Calculated properties

crystal; theory; remark; result
Gd2BiO2(001) [I4/mmm]/SnSe(010) [Cmcm] interface; r2SCAN+rVV10; this method failed a lab check: work of separation; work of separation 1.61 J/m²
Ti3Se4(10-10) [P6_3/m]/Ga2AsP(100) [P-4m2] [zincblende (110)] interface; r2SCAN+rVV10; this method failed a lab check: work of separation; work of separation 1.12 J/m²
W(110) in contact with Mo2N(100); r2SCAN+rVV10; -; "work of separation 4.57 J/m²; work of adhesion (at most twice the metal's surface energy) 4.57 J/m²; contact angle 80 degrees; spacing 2.27 Å"
AgMg(110) in contact with NiSi2(111); r2SCAN+rVV10; -; "work of separation 2.01 J/m²; work of adhesion (at most twice the metal's surface energy) 2.01 J/m²; contact angle 33 degrees; spacing 2.15 Å"
MgGeP2(110) [I-42d]/AgAlSe2(110) [I-42d] interface; r2SCAN+rVV10; -; "work of separation 1.45 J/m²; shortest distance across 2.33 Å; interface dipole -0.19 eV"
Cu(110) [Fm-3m]/Ge4As2Te7(0001) [R-3m] interface; r2SCAN+rVV10; this method failed a lab check: work of separation; work of separation 1.43 J/m²
Pnma SrCO3(100) on I4/m Ga2Te5(101); r2SCAN+rVV10; -; "work of separation 0.39 J/m²; shortest distance across 1.95 Å; interface dipole -0.74 eV"
Bi4Ge3O12(100) [I-43d]/Zn3Mo2O9(001) [P2_1/m] interface; r2SCAN+rVV10; -; "work of separation 0.75 J/m²; shortest distance across 1.81 Å; interface dipole 0.71 eV"
P-6m2 WC(10-10) on Fm-3m AgCl(100); r2SCAN+rVV10; this method failed a lab check: work of separation; work of separation 1.03 J/m²
P-3m1 PtSe2(0001) on P-3m1 SnS2(0001); r2SCAN+rVV10; this method failed a lab check: work of separation; work of separation 0.31 J/m²
Ag(111) [Fm-3m]/YCo5(0001) [P6/mmm] interface; r2SCAN+rVV10; -; "work of separation 3.22 J/m²; shortest distance across 2.68 Å; contact potential 0.03 eV"
Ti3InN(110) [Pm-3m]/CuGaSe2(101) [I-42d] interface; r2SCAN+rVV10; this method failed a lab check: work of separation; work of separation 2.68 J/m²
P-3m1 CaMg2Sb2(0001) on P-3m1 Ge2Sb2Te5(0001); r2SCAN+rVV10; -; "work of separation 0.39 J/m²; shortest distance across 2.93 Å; interface dipole -0.07 eV"
NiAl(110) in contact with CaF2(110); r2SCAN+rVV10; this method failed a lab check: a work of adhesion's change between two substrates; "work of separation 0.69 J/m²; work of adhesion (at most twice the metal's surface energy) 0.69 J/m²; contact angle 131 degrees"
TiN(001) in contact with Zr-terminated SrZrO3(101); r2SCAN+rVV10; this method failed a lab check: a work of adhesion's change between two substrates; "work of separation 2.42 J/m²; work of adhesion (at most twice the metal's surface energy) 2.42 J/m²"
LaCu2(0001) [P6/mmm]/LiPd(0001) [P-6m2] interface; r2SCAN+rVV10; -; "work of separation 3.01 J/m²; shortest distance across 2.60 Å; contact potential -2.45 eV"